Relaxed structures from a DFT study of these cases:
- tris(acetylacetonato)rhodium adsorbed on a full inhibitor layer of (dimethylamino)trimethylsilane (bound by SiMe3(NMe2) → SiC5H14N* + ½ H2; 1.9 per nm²) on bare Ru(0001)
- the reaction Rh(acac)3 → C15H20O6Rh* + H* (by C-H scission; Rh(acac)3 = tris(acetylacetonato)rhodium) at a full inhibitor layer of (dimethylamino)trimethylsilane (bound by SiMe3(NMe2) → SiC5H14N* + ½ H2; 1.9 per nm²) on bare Ru(0001)
- the reaction Rh(acac)3 → Rh(acac)2* + acac* (Rh(acac)3 = tris(acetylacetonato)rhodium) at a full inhibitor layer of (dimethylamino)trimethylsilane (bound by SiMe3(NMe2) → SiC5H14N* + ½ H2; 1.9 per nm²) on bare Ru(0001)
- the reaction [C5H14NSi]* + Rh(acac)3 → acac* + [C5H14NSi]Rh(acac)2* (Rh(acac)3 = tris(acetylacetonato)rhodium) at a full inhibitor layer of (dimethylamino)trimethylsilane (bound by SiMe3(NMe2) → SiC5H14N* + ½ H2; 1.9 per nm²) on bare Ru(0001)
- tris(acetylacetonato)rhodium adsorbed on a full inhibitor layer of (dimethylamino)trimethylsilane (bound by SiMe3(NMe2) → SiC5H14N* + ½ H2; 1.9 per nm²), less one molecule per cell, on bare Ru(0001)
- the reaction Rh(acac)3 → C15H20O6Rh* + H* (by C-H scission; Rh(acac)3 = tris(acetylacetonato)rhodium) at a full inhibitor layer of (dimethylamino)trimethylsilane (bound by SiMe3(NMe2) → SiC5H14N* + ½ H2; 1.9 per nm²), less one molecule per cell, on bare Ru(0001)

They can include metastable forms and reference structures, such as a clean host or a free molecule. Learned potentials proposed many of the starting structures, and made any amorphous part.

A molecule (C15H21O6Rh), relaxed in r2SCAN+rVV10:
43
C15H21O6Rh
Rh 0 0 -0.002
C 2.746 -0.736 -3.155
C 1.902 0.008 -2.159
O 1.199 -0.744 -1.414
C 1.955 1.407 -2.126
C 1.247 2.26 -1.271
C 1.43 3.746 -1.397
O 0.426 1.917 -0.363
H 3.318 -0.068 -3.793
H 3.427 -1.4 -2.62
H 2.103 -1.367 -3.772
H 2.613 1.88 -2.84
H 2.176 4.008 -2.144
H 1.721 4.157 -0.43
H 0.475 4.201 -1.665
C 2.728 0.081 3.25
C 1.451 0.225 2.471
O 1.558 -0.088 1.243
C 0.294 0.663 3.126
C -0.977 0.843 2.568
C -2.1 1.332 3.439
O -1.313 0.639 1.36
H 2.625 0.421 4.278
H 3.031 -0.967 3.245
H 3.519 0.646 2.755
H 0.393 0.886 4.179
H -2.456 2.29 3.056
H -1.797 1.449 4.477
H -2.935 0.633 3.378
C -1.511 -3.936 0.5
C -1.366 -2.531 -0.013
O -0.411 -1.883 0.52
C -2.246 -2.067 -0.998
C -2.255 -0.802 -1.597
C -3.294 -0.488 -2.636
O -1.46 0.159 -1.355
H -0.603 -4.496 0.265
H -2.369 -4.446 0.072
H -1.602 -3.915 1.587
H -3.003 -2.763 -1.332
H -3.914 0.338 -2.281
H -2.801 -0.149 -3.548
H -3.927 -1.343 -2.86

A slab (C30H63N3O6RhRu100Si3), relaxed in r2SCAN+rVV10 with the first 50 atoms held:
206
Lattice="13.485 0 0 -6.7425 11.6784 0 0 0 30" pbc="T T F"
Ru 0 1.557 6
Ru 2.697 1.557 6
Ru 5.394 1.557 6
Ru 8.091 1.557 6
Ru 10.788 1.557 6
Ru -1.349 3.893 6
Ru 1.348 3.893 6
Ru 4.045 3.893 6
Ru 6.742 3.893 6
Ru 9.439 3.893 6
Ru -2.697 6.229 6
Ru 0 6.229 6
Ru 2.697 6.229 6
Ru 5.394 6.229 6
Ru 8.091 6.229 6
Ru -4.046 8.564 6
Ru -1.349 8.564 6
Ru 1.348 8.564 6
Ru 4.045 8.564 6
Ru 6.742 8.564 6
Ru -5.394 10.9 6
Ru -2.697 10.9 6
Ru 0 10.9 6
Ru 2.697 10.9 6
Ru 5.394 10.9 6
Ru 1.348 0.779 8.126
Ru 4.045 0.779 8.126
Ru 6.742 0.779 8.126
Ru 9.439 0.779 8.126
Ru 12.136 0.779 8.126
Ru 0 3.114 8.126
Ru 2.697 3.114 8.126
Ru 5.394 3.114 8.126
Ru 8.091 3.114 8.126
Ru 10.788 3.114 8.126
Ru -1.349 5.45 8.126
Ru 1.348 5.45 8.126
Ru 4.045 5.45 8.126
Ru 6.742 5.45 8.126
Ru 9.439 5.45 8.126
Ru -2.697 7.786 8.126
Ru 0 7.786 8.126
Ru 2.697 7.786 8.126
Ru 5.394 7.786 8.126
Ru 8.091 7.786 8.126
Ru -4.046 10.121 8.126
Ru -1.349 10.121 8.126
Ru 1.348 10.121 8.126
Ru 4.045 10.121 8.126
Ru 6.742 10.121 8.126
Ru 0.005 1.567 10.249
Ru 2.695 1.562 10.247
Ru 4.051 3.9 10.249
Ru 0.004 6.219 10.248
Ru 8.079 6.227 10.247
Ru 4.037 8.565 10.246
Ru 6.737 8.561 10.249
Ru 5.397 1.562 10.254
Ru 8.089 1.561 10.253
Ru 10.783 1.553 10.25
Ru -1.336 3.891 10.253
Ru 1.345 3.888 10.261
Ru 6.739 3.904 10.256
Ru 9.442 3.892 10.25
Ru -2.694 6.223 10.254
Ru 2.697 6.226 10.258
Ru 5.399 6.225 10.258
Ru -4.058 8.556 10.251
Ru -1.343 8.564 10.254
Ru 1.347 8.572 10.259
Ru -5.394 10.915 10.253
Ru -2.684 10.896 10.256
Ru 0.01 10.891 10.253
Ru 2.689 10.892 10.256
Ru 5.387 10.9 10.255
Ru 1.336 0.744 12.335
Ru 4.06 0.8 12.282
Ru 6.731 0.816 12.283
Ru 9.458 0.795 12.291
Ru 12.102 0.755 12.273
Ru 2.73 3.124 12.313
Ru 5.398 3.094 12.29
Ru 8.096 3.084 12.292
Ru 10.762 3.123 12.289
Ru 9.479 5.436 12.275
Ru -1.37 5.456 12.285
Ru 1.377 5.464 12.29
Ru 4.018 5.464 12.293
Ru 0.004 7.747 12.312
Ru -2.687 7.763 12.283
Ru 2.711 7.753 12.288
Ru 5.364 7.803 12.303
Ru 8.123 7.796 12.331
Ru -4.044 10.121 12.278
Ru -1.365 10.138 12.343
Ru 4.066 10.129 12.289
Ru 6.722 10.121 12.284
Ru -0.016 3.105 12.388
Ru 6.757 5.453 12.391
Ru 1.355 10.134 12.397
C 1.183 0.296 14.433
H 0.227 7.214 14.395
C 8.543 7.977 14.424
H 2.952 3.491 14.493
C -1.641 10.304 14.468
H 11.23 3.159 14.619
H 7.873 3.553 14.634
H 4.917 7.864 14.584
H 9.165 0.379 14.707
N -0.137 3.029 14.662
N 6.892 5.429 14.664
H -3.957 7.573 14.706
N 1.367 10.219 14.683
H -6.424 11.344 14.695
H 11.866 1.507 14.808
H -0.79 5.023 14.824
H 8.964 4.952 14.8
H -4.971 9.024 14.765
H -2.533 9.739 14.778
H 3.448 9.911 14.824
H -1.794 11.349 14.779
H -4.656 11.451 14.783
H 7.4 0.54 14.868
H 5.539 3.821 14.876
H 0.972 4.827 14.871
H 4.783 5.425 14.894
H 2.485 8.423 14.858
C -1.465 2.553 15.095
C 7.989 4.547 15.098
C 0.024 4.393 15.201
C 5.653 4.853 15.23
C 2.521 9.461 15.202
C 1.522 11.609 15.156
Si 1.14 1.907 15.329
H 3.592 2.056 15.312
C 2.779 2.788 15.333
Si 7.213 7.091 15.345
C -0.134 7.708 15.32
Si -0.2 9.571 15.345
C 5.587 8 15.449
H -1.136 7.315 15.513
H 5.771 9.074 15.539
H 0.535 7.349 16.111
H 11.906 2.652 16.183
H 2.903 3.375 16.247
H 7.958 4.414 16.185
H 1.63 11.633 16.248
H 8.854 2.333 16.327
H -0.017 4.397 16.302
H 5.696 4.826 16.327
H 5.028 7.669 16.332
H 2.552 9.481 16.303
H -3.015 10.817 16.74
H 3.37 5.665 16.768
C 0.652 1.68 17.139
C 7.763 6.845 17.136
H 8.789 6.476 17.206
C -0.198 9.99 17.185
H -0.147 0.945 17.268
C 9.153 2.336 17.374
H -0.452 11.031 17.393
H 10.008 1.676 17.507
H -4.628 10.779 17.495
H 0.33 2.615 17.609
H 9.455 3.357 17.624
H 7.735 7.824 17.626
H 1.517 1.338 17.708
H 7.114 6.176 17.709
H -0.952 9.366 17.674
H 0.759 9.768 17.666
C -3.552 10.754 17.683
C 3.178 5.715 17.843
O 6.903 2.541 18.036
H 2.195 5.269 18.011
O 4.564 0.917 18.18
H 3.158 6.757 18.154
H -3.327 9.794 18.156
C 8.003 1.937 18.26
O 4.264 3.687 18.272
C 3.598 0.2 18.595
C 4.211 4.918 18.593
H 9.233 0.521 19.235
C 8.249 0.967 19.239
Rh 5.349 2.365 19.32
C 5.012 5.56 19.544
H 4.874 6.627 19.649
C 2.885 0.372 19.789
H -4.649 11.337 19.977
C 7.36 0.499 20.211
O 6.188 0.938 20.431
O 6.27 3.737 20.442
C 5.989 4.974 20.359
C 3.029 1.407 20.714
O 3.887 2.348 20.675
H 0.468 10.149 20.809
H 7.869 5.753 20.969
H 2.091 10.828 21.033
C 1.027 11.041 21.103
H 6.531 6.9 21.182
C 6.819 5.854 21.251
H 1.502 2.399 21.814
H 1.428 0.628 21.94
C 2.095 1.486 21.888
H 0.758 11.269 22.134
H 6.728 5.512 22.283
H 2.679 1.555 22.807

A slab (C30H63N3O6RhRu100Si3), relaxed in r2SCAN+rVV10 with the first 50 atoms held:
206
Lattice="13.485 0 0 -6.7425 11.6784 0 0 0 30" pbc="T T F"
Ru 0 1.557 6
Ru 2.697 1.557 6
Ru 5.394 1.557 6
Ru 8.091 1.557 6
Ru 10.788 1.557 6
Ru -1.349 3.893 6
Ru 1.348 3.893 6
Ru 4.045 3.893 6
Ru 6.742 3.893 6
Ru 9.439 3.893 6
Ru -2.697 6.229 6
Ru 0 6.229 6
Ru 2.697 6.229 6
Ru 5.394 6.229 6
Ru 8.091 6.229 6
Ru -4.046 8.564 6
Ru -1.349 8.564 6
Ru 1.348 8.564 6
Ru 4.045 8.564 6
Ru 6.742 8.564 6
Ru -5.394 10.9 6
Ru -2.697 10.9 6
Ru 0 10.9 6
Ru 2.697 10.9 6
Ru 5.394 10.9 6
Ru 1.348 0.779 8.126
Ru 4.045 0.779 8.126
Ru 6.742 0.779 8.126
Ru 9.439 0.779 8.126
Ru 12.136 0.779 8.126
Ru 0 3.114 8.126
Ru 2.697 3.114 8.126
Ru 5.394 3.114 8.126
Ru 8.091 3.114 8.126
Ru 10.788 3.114 8.126
Ru -1.349 5.45 8.126
Ru 1.348 5.45 8.126
Ru 4.045 5.45 8.126
Ru 6.742 5.45 8.126
Ru 9.439 5.45 8.126
Ru -2.697 7.786 8.126
Ru 0 7.786 8.126
Ru 2.697 7.786 8.126
Ru 5.394 7.786 8.126
Ru 8.091 7.786 8.126
Ru -4.046 10.121 8.126
Ru -1.349 10.121 8.126
Ru 1.348 10.121 8.126
Ru 4.045 10.121 8.126
Ru 6.742 10.121 8.126
Ru 2.694 1.565 10.239
Ru 5.399 1.57 10.247
Ru -2.686 6.22 10.247
Ru 8.08 6.23 10.25
Ru -1.338 8.56 10.238
Ru 4.044 8.567 10.249
Ru 6.734 8.559 10.24
Ru 5.383 10.895 10.247
Ru 0.008 1.568 10.251
Ru 8.095 1.558 10.252
Ru 10.784 1.559 10.254
Ru -1.339 3.89 10.253
Ru 1.347 3.884 10.264
Ru 4.046 3.892 10.251
Ru 6.74 3.902 10.254
Ru 9.439 3.889 10.252
Ru 0 6.227 10.25
Ru 2.698 6.225 10.26
Ru 5.402 6.231 10.259
Ru -4.058 8.573 10.253
Ru 1.342 8.568 10.26
Ru -5.381 10.908 10.253
Ru -2.697 10.884 10.254
Ru 0.007 10.887 10.252
Ru 2.689 10.894 10.254
Ru 12.132 0.745 12.297
Ru 1.306 0.757 12.338
Ru 4.037 0.77 12.298
Ru 6.722 0.798 12.3
Ru 9.449 0.805 12.293
Ru 2.72 3.12 12.297
Ru 5.363 3.129 12.287
Ru 8.109 3.09 12.294
Ru 10.759 3.109 12.293
Ru 4.026 5.443 12.297
Ru -1.316 5.468 12.287
Ru 1.36 5.47 12.297
Ru 9.473 5.459 12.297
Ru -2.694 7.8 12.3
Ru -0.004 7.759 12.295
Ru 2.714 7.764 12.294
Ru 5.373 7.805 12.293
Ru 8.138 7.761 12.338
Ru -4.045 10.122 12.302
Ru 4.05 10.088 12.287
Ru 6.758 10.109 12.301
Ru -1.347 10.168 12.341
Ru -0.007 3.149 12.41
Ru 6.716 5.44 12.402
Ru 1.383 10.092 12.409
C 0.062 0.249 14.047
C 9.215 6.941 14.04
C -1.154 11.505 14.041
H 12.409 0.465 14.164
H 6.359 0.694 14.164
H 9.582 5.842 14.161
H 4.675 0.283 14.48
H -3.42 7.511 14.474
H 6.883 10.908 14.482
N 6.765 5.452 14.709
N 1.36 10.106 14.745
H 8.67 0.477 14.848
N -0.074 3.107 14.751
H 6.628 3.348 14.791
H -1.865 4.215 14.82
H 3.268 10.999 14.834
H 3.007 2.236 14.872
H 11.384 2.46 14.851
H 8.286 3.97 14.883
H 4.785 4.771 14.95
H 4.947 6.535 14.912
H -1.099 7.99 14.933
H 6.118 8.631 14.937
H 1.726 4.202 14.952
H 0.252 5.175 15.009
H 1.295 7.992 14.961
H 2.916 8.699 14.966
C -1.467 3.274 15.219
C 7.254 4.146 15.209
C 2.259 11.18 15.223
Si 0.634 1.52 15.287
C 0.701 4.226 15.324
C 5.409 5.614 15.272
Si 7.83 6.811 15.28
C 1.883 8.843 15.308
Si -0.357 10.374 15.294
H 2.883 0.695 15.693
C 2.452 1.7 15.65
C 6.833 8.33 15.708
C -1.195 8.758 15.706
H -2.264 8.97 15.824
H 7.537 9.159 15.841
H -1.515 3.306 16.317
H 7.189 4.098 16.301
H 2.3 11.206 16.321
H 0.706 4.179 16.424
H 2.938 5.423 16.417
H 5.454 5.616 16.37
H 1.875 8.875 16.41
H 2.628 2.191 16.614
H 6.306 8.176 16.657
H -0.822 8.367 16.658
H 6.799 0.654 16.793
H 9.331 5.499 16.81
H 12.252 0.897 16.856
C -0.157 1.066 16.939
H 8.442 2.183 16.874
C 8.591 6.295 16.927
C -0.294 11.307 16.918
H 3.248 7.019 17.141
H 0.294 0.129 17.282
C 2.98 5.984 17.349
H -1.303 11.387 17.33
H 9.108 7.162 17.352
H -3.893 11.218 17.583
H 0.023 1.814 17.717
H 7.84 5.966 17.653
H 0.329 10.821 17.676
H 1.979 5.967 17.791
C 8.77 2.404 17.89
H 9.139 3.433 17.892
H 9.586 1.738 18.162
O 3.951 4.07 18.291
C 3.944 5.342 18.307
O 6.552 2.894 18.477
C -3.884 11.14 18.672
O 4.238 1.335 18.877
C 7.616 2.302 18.851
H 4.626 7.237 18.949
H -3.079 10.451 18.939
H -4.834 10.732 19.013
C 4.726 6.174 19.12
C 3.15 0.809 19.274
Rh 4.948 3.024 19.686
C 7.811 1.604 20.049
C 5.611 5.787 20.131
H 8.779 1.143 20.182
C 2.248 1.353 20.196
H 1.349 0.782 20.384
O 5.829 4.601 20.537
H 6.165 7.843 20.516
H 7.471 6.651 20.7
C 2.388 2.547 20.912
O 3.378 3.345 20.876
C 6.406 6.838 20.855
C 6.895 1.436 21.092
O 5.72 1.917 21.155
H 0.947 3.97 21.569
H 0.456 2.283 21.85
C 1.295 2.975 21.851
H 6.219 6.756 21.927
H -0.009 11.332 22.242
H 8.346 0.388 22.305
C 7.279 0.6 22.28
H 1.702 3.053 22.861
H 6.979 1.11 23.196

A slab (C15H42N3Ru100Si3), relaxed in r2SCAN+rVV10 with the first 50 atoms held:
163
Lattice="13.485 0 0 -6.7425 11.6784 0 0 0 25" pbc="T T F"
Ru 0 1.557 6
Ru 2.697 1.557 6
Ru 5.394 1.557 6
Ru 8.091 1.557 6
Ru 10.788 1.557 6
Ru -1.349 3.893 6
Ru 1.348 3.893 6
Ru 4.045 3.893 6
Ru 6.742 3.893 6
Ru 9.439 3.893 6
Ru -2.697 6.229 6
Ru 0 6.229 6
Ru 2.697 6.229 6
Ru 5.394 6.229 6
Ru 8.091 6.229 6
Ru -4.046 8.564 6
Ru -1.349 8.564 6
Ru 1.348 8.564 6
Ru 4.045 8.564 6
Ru 6.742 8.564 6
Ru -5.394 10.9 6
Ru -2.697 10.9 6
Ru 0 10.9 6
Ru 2.697 10.9 6
Ru 5.394 10.9 6
Ru 1.348 0.779 8.126
Ru 4.045 0.779 8.126
Ru 6.742 0.779 8.126
Ru 9.439 0.779 8.126
Ru 12.136 0.779 8.126
Ru 0 3.114 8.126
Ru 2.697 3.114 8.126
Ru 5.394 3.114 8.126
Ru 8.091 3.114 8.126
Ru 10.788 3.114 8.126
Ru -1.349 5.45 8.126
Ru 1.348 5.45 8.126
Ru 4.045 5.45 8.126
Ru 6.742 5.45 8.126
Ru 9.439 5.45 8.126
Ru -2.697 7.786 8.126
Ru 0 7.786 8.126
Ru 2.697 7.786 8.126
Ru 5.394 7.786 8.126
Ru 8.091 7.786 8.126
Ru -4.046 10.121 8.126
Ru -1.349 10.121 8.126
Ru 1.348 10.121 8.126
Ru 4.045 10.121 8.126
Ru 6.742 10.121 8.126
Ru 2.694 1.565 10.239
Ru 5.398 1.569 10.245
Ru 4.046 3.892 10.249
Ru -2.687 6.22 10.246
Ru -0.001 6.228 10.25
Ru -1.339 8.56 10.24
Ru 4.045 8.567 10.249
Ru 6.734 8.559 10.24
Ru 5.384 10.896 10.246
Ru 0.008 1.568 10.252
Ru 8.095 1.559 10.25
Ru 10.783 1.559 10.252
Ru -1.339 3.888 10.254
Ru 1.348 3.885 10.261
Ru 6.742 3.903 10.255
Ru 9.44 3.888 10.25
Ru 2.697 6.226 10.256
Ru 5.403 6.232 10.261
Ru 8.078 6.23 10.252
Ru -4.058 8.57 10.253
Ru 1.342 8.569 10.261
Ru -5.382 10.909 10.252
Ru -2.696 10.884 10.252
Ru 0.007 10.887 10.252
Ru 2.688 10.895 10.255
Ru 12.131 0.749 12.297
Ru 1.306 0.758 12.338
Ru 4.038 0.77 12.297
Ru 6.723 0.798 12.298
Ru 9.448 0.805 12.293
Ru 2.722 3.12 12.294
Ru 5.361 3.129 12.286
Ru 8.111 3.092 12.293
Ru 10.761 3.108 12.292
Ru 4.027 5.443 12.294
Ru -1.317 5.467 12.287
Ru 1.356 5.472 12.293
Ru 9.469 5.455 12.297
Ru -2.696 7.799 12.3
Ru -0.005 7.76 12.294
Ru 2.715 7.767 12.292
Ru 5.373 7.805 12.294
Ru 8.136 7.758 12.339
Ru -4.045 10.12 12.3
Ru 4.049 10.088 12.286
Ru 6.758 10.113 12.3
Ru -1.347 10.169 12.339
Ru 0.006 3.149 12.41
Ru 6.708 5.439 12.411
Ru 1.38 10.093 12.411
C 0.05 0.248 14.042
C 9.204 6.919 14.043
C -1.154 11.513 14.041
H 12.397 0.475 14.159
H 6.355 0.704 14.159
H 9.573 5.82 14.16
H 4.671 0.286 14.476
H -3.431 7.487 14.478
H 6.861 10.905 14.476
N 0.008 3.124 14.749
N 6.73 5.453 14.747
N 1.354 10.102 14.749
H 6.535 3.354 14.829
H -1.712 4.34 14.835
H 3.271 10.975 14.838
H 8.685 0.466 14.869
H 3.055 2.04 14.938
H 11.432 2.603 14.867
H 8.209 3.926 14.864
H 4.723 4.832 14.937
H 0.467 5.173 14.94
H -1.117 8.014 14.943
H 6.155 8.635 14.94
H 2.891 8.67 14.94
H 1.88 4.11 14.952
H 4.944 6.586 14.954
H 1.26 7.988 14.95
C -1.368 3.377 15.231
C 7.197 4.132 15.227
C 2.266 11.163 15.232
Si 0.624 1.501 15.296
C 0.851 4.21 15.298
C 5.368 5.642 15.298
Si 7.83 6.793 15.296
C 1.866 8.826 15.298
Si -0.359 10.387 15.295
C 2.44 1.573 15.713
C 6.866 8.334 15.714
C -1.213 8.782 15.715
H 2.79 0.54 15.826
H -2.281 9.002 15.824
H 7.588 9.15 15.826
H -1.406 3.411 16.328
H 7.186 4.081 16.324
H 2.312 11.178 16.329
H 0.827 4.209 16.399
H 5.382 5.619 16.398
H 1.876 8.846 16.398
H 2.598 2.089 16.665
H 6.34 8.215 16.666
H -0.85 8.388 16.669
H 6.853 0.661 16.811
H 12.189 0.918 16.814
H 9.284 5.413 16.817
C -0.222 1.084 16.926
C 8.613 6.267 16.926
C -0.295 11.331 16.923
H 0.214 0.156 17.309
H 9.207 7.104 17.304
H -1.318 11.43 17.299
H -0.074 1.852 17.691
H 7.873 6.024 17.694
H 0.284 10.814 17.693

A slab (C15H42N3Ru100Si3), relaxed in r2SCAN+rVV10 with the first 50 atoms held:
163
Lattice="13.485 0 0 -6.7425 11.6784 0 0 0 25" pbc="T T F"
Ru 0 1.557 6
Ru 2.697 1.557 6
Ru 5.394 1.557 6
Ru 8.091 1.557 6
Ru 10.788 1.557 6
Ru -1.349 3.893 6
Ru 1.348 3.893 6
Ru 4.045 3.893 6
Ru 6.742 3.893 6
Ru 9.439 3.893 6
Ru -2.697 6.229 6
Ru 0 6.229 6
Ru 2.697 6.229 6
Ru 5.394 6.229 6
Ru 8.091 6.229 6
Ru -4.046 8.564 6
Ru -1.349 8.564 6
Ru 1.348 8.564 6
Ru 4.045 8.564 6
Ru 6.742 8.564 6
Ru -5.394 10.9 6
Ru -2.697 10.9 6
Ru 0 10.9 6
Ru 2.697 10.9 6
Ru 5.394 10.9 6
Ru 1.348 0.779 8.126
Ru 4.045 0.779 8.126
Ru 6.742 0.779 8.126
Ru 9.439 0.779 8.126
Ru 12.136 0.779 8.126
Ru 0 3.114 8.126
Ru 2.697 3.114 8.126
Ru 5.394 3.114 8.126
Ru 8.091 3.114 8.126
Ru 10.788 3.114 8.126
Ru -1.349 5.45 8.126
Ru 1.348 5.45 8.126
Ru 4.045 5.45 8.126
Ru 6.742 5.45 8.126
Ru 9.439 5.45 8.126
Ru -2.697 7.786 8.126
Ru 0 7.786 8.126
Ru 2.697 7.786 8.126
Ru 5.394 7.786 8.126
Ru 8.091 7.786 8.126
Ru -4.046 10.121 8.126
Ru -1.349 10.121 8.126
Ru 1.348 10.121 8.126
Ru 4.045 10.121 8.126
Ru 6.742 10.121 8.126
Ru 2.692 1.562 10.246
Ru 5.396 1.562 10.248
Ru 0.004 6.221 10.246
Ru 5.4 6.23 10.241
Ru -4.054 8.576 10.205
Ru -1.342 8.558 10.244
Ru 4.04 8.563 10.243
Ru -5.397 10.91 10.232
Ru -2.693 10.886 10.237
Ru 5.383 10.905 10.247
Ru 0.005 1.57 10.253
Ru 8.088 1.561 10.259
Ru 10.787 1.557 10.253
Ru -1.338 3.894 10.26
Ru 1.344 3.89 10.262
Ru 4.05 3.895 10.25
Ru 6.74 3.902 10.256
Ru 9.437 3.893 10.259
Ru -2.701 6.226 10.257
Ru 2.691 6.225 10.261
Ru 8.09 6.243 10.265
Ru 1.353 8.572 10.265
Ru 6.755 8.553 10.268
Ru 0.01 10.885 10.255
Ru 2.692 10.892 10.252
Ru 1.345 0.734 12.339
Ru 12.115 0.749 12.273
Ru 4.031 0.77 12.272
Ru 6.739 0.804 12.28
Ru 9.461 0.798 12.291
Ru 2.722 3.119 12.308
Ru 5.392 3.077 12.28
Ru 8.1 3.1 12.297
Ru 10.758 3.131 12.293
Ru 9.47 5.404 12.309
Ru -1.36 5.462 12.286
Ru 1.356 5.471 12.294
Ru 4.022 5.453 12.29
Ru -2.674 7.781 12.313
Ru 0.013 7.759 12.302
Ru 2.71 7.76 12.287
Ru 5.377 7.813 12.291
Ru -4.043 10.129 12.323
Ru 4.089 10.11 12.287
Ru 6.71 10.119 12.288
Ru -1.325 10.169 12.338
Ru -0.02 3.111 12.398
Ru 6.706 5.418 12.396
Ru 1.389 10.131 12.401
Ru 8.072 7.762 12.508
C -4.033 8.673 13.748
H -3.053 8.027 14.048
C -1.342 10.79 14.398
C 1.205 0.369 14.452
H 2.933 3.505 14.495
H 0.104 7.448 14.547
H 5.592 0.189 14.569
H 9.59 0.248 14.598
H 11.2 3.119 14.631
H 4.417 5.034 14.637
N 6.498 5.41 14.605
N -0.163 3.056 14.698
H 4.863 6.754 14.735
Si 7.696 6.812 14.65
N 1.546 10.257 14.701
H -6.385 11.397 14.718
H 11.892 1.49 14.824
H -4.214 9.083 14.751
H -2.342 10.604 14.809
H -4.63 11.53 14.798
H 7.88 0.662 14.87
H 6.152 3.361 14.944
H 7.863 3.818 14.894
H 0.891 4.887 14.909
H -0.874 5.038 14.861
H 2.405 8.324 14.874
H 3.568 9.66 14.851
H 9.756 5.348 14.999
C 12.004 2.54 15.116
C 5.145 5.75 15.056
C 1.922 11.623 15.12
C 6.874 4.138 15.231
C -0.045 4.426 15.238
C 2.585 9.346 15.222
Si 1.127 1.957 15.37
C 2.736 2.899 15.398
C -0.248 7.994 15.441
Si -0.092 9.852 15.367
H 3.572 2.202 15.498
H 6.058 8.522 15.534
C 9.171 6.068 15.585
H -1.293 7.708 15.586
H -3.633 6.871 15.877
C 6.946 8.015 15.914
H 11.871 2.63 16.203
H 2.766 3.6 16.239
H 5.073 5.692 16.152
H 7.677 8.791 16.155
H 2.12 11.663 16.199
H 6.875 4.231 16.327
H -0.089 4.426 16.337
H 0.331 7.604 16.285
H 2.607 9.359 16.322
H 8.835 5.57 16.5
H 6.691 7.503 16.849
C 0.691 1.643 17.176
C -0.122 10.416 17.166
H -0.161 0.97 17.29
H -0.148 11.503 17.262
H 1.551 1.156 17.646
H -1.035 10.029 17.629
H 0.487 2.554 17.747
H 0.719 10.04 17.754
